Simulation summary

crystal & symmetry & case & method & NH3 adsorption energy ΔE_ads in the molecular state from r2SCAN [eV] \\
\hline
yttrium zirconium nitride Y4ZrN5 & I4/m & (001) surface plane & r2SCAN meta-GGA & -0.67 \\
vanadium selenide V5Se4 & C2/m & (20-1) surface plane & r2SCAN meta-GGA & -1.22 \\